Computed values

According to r²SCAN, Tb2Er2Fe2NiCuC4(201) in P-4m2 has a surface formation energy of 1.82 J/m2.

According to r²SCAN, NaCdP(0001) in P63/mmc has a surface formation energy of 0.36 J/m2.

At the r2SCAN+U level, the (001) surface of BaTmCuFeO5 in P4mm (remark: may be polar) shows a surface formation energy of 1.24 J/m2.

At the r2SCAN+U level, NbMoO4(121) in Pca21 (remark: may be polar) shows a surface formation energy of 1.30 J/m2.

According to r²SCAN, the (010) surface of Nb10V14GaSn7H2 in Pmmm has a surface formation energy of 1.87 J/m2.

At the r²SCAN level, the (010) surface of Zr8C4N3 in C2/m shows a surface formation energy of 1.71 J/m2.

According to r2SCAN+rVV10, Cu3HgS8(21-31) in R-3 has a surface formation energy of 0.56 J/m2.

According to r2SCAN+U, NaBa2Fe3O7(100) in P-421m has a surface formation energy of 0.60 J/m2.

According to r²SCAN, the (201) surface of Co2TiSi in Pnma has a surface formation energy of 2.14 J/m2.

At the r2SCAN+D4 level, the (116) surface of chalcopyrite ZnGeSb2 in I-42d shows a surface formation energy of 0.67 J/m2.

At the r²SCAN level, Mn4Rh2Cu2N(101) in I4/mmm shows a surface formation energy of 1.82 J/m2.

At the r²SCAN level, the (100) surface of TiFe4Si3 in P4/mmm (no spin) (remark: may be polar) shows a surface formation energy of 2.47 J/m2.

At the r²SCAN level, Li2Tc2N3H(10-15) in P63/mmc shows a surface formation energy of 1.22 J/m2.

At the r²SCAN level, ordered Ba0.5Sr0.5ReO3(111) in Fm-3m (remark: may be polar) shows a surface formation energy of 1.40 J/m2.

According to r²SCAN, the (10-10) surface of CsMgBe3F9 in P-6c2 has a surface formation energy of 0.61 J/m2.

According to r²SCAN, the (11-20) surface of Re2FeB in P63/mmc has a surface formation energy of 3.34 J/m2.

According to r²SCAN, GeV2S4(100) in Fd-3m has a surface formation energy of 0.55 J/m2.

According to r2SCAN+rVV10, BaHfSe3(110) in Pnma has a surface formation energy of 0.65 J/m2.

According to r²SCAN, the (100) surface of TaNb4Fe4Si4 in I4/m has a surface formation energy of 2.47 J/m2.

According to r²SCAN, Nb3V2Mn7(11-23) in R3m has a surface formation energy of 2.33 J/m2.

At the r²SCAN level, Mg19SbCN9S2(10-10) in P63/mmc shows a surface formation energy of 1.17 J/m2.

According to GGA-PBEsol, Cr2P(112) in Pnma has a surface formation energy of 2.18 J/m2.

According to r²SCAN, the (501) surface of La2Re3O9 in Imma has a surface formation energy of 1.23 J/m2.

At the r²SCAN level, MoCo(11-2) in P21/m shows a surface formation energy of 2.58 J/m2.

At the r²SCAN level, NbVMn6(111) in P4/mmm shows a surface formation energy of 1.90 J/m2.

According to r²SCAN, Mn6PbSn(11-20) in P-6m2 has a surface formation energy of 0.95 J/m2.

At the r²SCAN level, CaCeEuYBi2Au2O12(001) in P1 shows a surface formation energy of 0.77 J/m2.

According to r2SCAN+rVV10, Na4MgWO6(110) in C2/c has a surface formation energy of 1.09 J/m2.

At the r²SCAN level, the (110) surface of NaAlTe2 in I-42d shows a surface formation energy of 0.34 J/m2.

According to r²SCAN, the (213) surface of Nb2Fe in I4/mmm has a surface formation energy of 2.56 J/m2.

At the r²SCAN level, Mo2MnRu3Al2(100) in Pn-3m shows a surface formation energy of 2.65 J/m2.

According to GGA-PBEsol, MnMoN(111) in Pmn21 has a surface formation energy of 2.12 J/m2.